Computed values

| Formula | Space group | System | Method | Remark | Result |
|---|---|---|---|---|---|
| Cd4SeTe3 | Pc | Bi substituting for Te (site 2 of 3), 1 in 12 | r²SCAN+rVV10 | - | energy of substitution 2.01 eV |
| VIr2Zn | P4/mmm | - | GGA-PBEsol | without LO-TO splitting | highest phonon wavenumber at q = 0 (without LO–TO splitting) 293 1/cm |
| Ag3AuS2 | Ibam | (010) surface, 12.7 Å film | MS1 | - | ionisation energy 4.85 eV |
| (101)-oriented Fe4Rh5Zn surface | P4/mmm | 11.6 Å thick layer | PET-OMat-S (machine-learned potential) | - | surface energy σ 2.23 J m-2 |
| BaScAuTe3 | Cmcm | - | HSE | doubtful: it includes the strain energy of another functional's geometry | E_f -1.31 eV atom⁻¹ |
| Fr2Cs2CuBr3 | Cmmm | - | r²SCAN | - | V/N 50.6 Å³ per atom |
| (100)-oriented Ir2Sn3 surface | C2/c | 9.9 Å thick layer | HSE12 | doubtful: it includes the strain energy of another functional's geometry | surface energy σ 1.11 J m-2 |
| Pt3AuAs8 | R-3 | - | GGA-PBEsol | - | DOS within ~0.4 eV of EF 0.304 states/eV per atom |